Calculated properties

cluster of 2 cobalt atoms on the (101) face of α-cristobalite SiO2 bearing 4.9 silicon-bound CH3 groups per square nanometer, adsorbed without reacting with the surface
functional: HSE06+D3(BJ)//r2SCAN+rVV10
remark: the same calculation in r2SCAN+rVV10 missed its lab check; rests on an intact structure that is metastable against reacting with the surface; the program warned about an electronic state
energy of the heaped or upright form less the flat-lying form: -0.26 eV

cluster of 4 Rh atoms on TiN(111) where the next N layer is replaced in full by NH, adsorbed without reacting with the surface
functional: r2SCAN+rVV10
remark: this method missed its lab check; rests on an intact structure that is metastable against reacting with the surface; an idealized termination; the flat form isn't level
energy of the heaped or upright form less the flat-lying form: -1.69 eV

cluster of 6 Ni atoms on Cu(100), adsorbed without reacting with the surface
functional: r2SCAN+rVV10
remark: this method missed its lab check
energy of the heaped or upright form less the flat-lying form: 0.48 eV

a 5-atom Sn cluster on Ru(0001), unreacted with the surface
functional: DFT (PBEsol)
remark: the same calculation in r2SCAN+rVV10 missed its lab check
energy of the heaped or upright form less the flat-lying form: 1.35 eV

W_2 cluster on fluorinated α-Al2O3(0001) (15.3 bridging F/nm²), adsorbed without reacting with the surface
functional: DFT (PBEsol)
remark: the same calculation in r2SCAN+rVV10 missed its lab check; the flat form isn't level
energy of the heaped or upright form less the flat-lying form: 0.00 eV

a 2-atom Ag cluster on Al(111), unreacted with the surface
functional: DFT (PBEsol)
remark: the same calculation in r2SCAN+rVV10 missed its lab check
energy of the heaped or upright form less the flat-lying form: 1.38 eV

In_6 cluster adsorbed on bare tetragonal W2N(001) adopting the β-Mo2N structure, adsorbed without reacting with the surface
functional: RPBE
remark: the same calculation in r2SCAN+rVV10 missed its lab check; a larger cell may hold a lower, longer shape; the surface is metastable, as it has a lower form
energy of the heaped or upright form less the flat-lying form: 0.29 eV

a 2-atom Cu cluster on Si(100)-(2×1), with one Cl on each dimer atom, unreacted with the surface
functional: HSE06+D3(BJ)//r2SCAN+rVV10
remark: the same calculation in r2SCAN+rVV10 missed its lab check; an atom lies within the surface; rests on an intact structure that is metastable against reacting with the surface
energy of the heaped or upright form less the flat-lying form: 1.56 eV